Task: estimate the result of a mean-field microkinetic model on rev-vdW-DF2 (worse than guessing on published processes) for thermal ALD of Pt on Pt(111) from Pt(CH3)2(cod), then O2, then NH3 (doses: 10 Pa for 2 s then 100 Pa for 10 s then 100 Pa for 10 s, with 5 s purges, cod: 1,5-cyclooctadiene) (remark: this model missed its lab check; the precursor already loosens a ligand as it lands; the model has no sink for the precursor's carbon, so any that stays limits growth; self-limited growth, with solid C favoured).
Answer: net growth per cycle (GPC) of Pt at 200 °C 1.1 atoms/nm²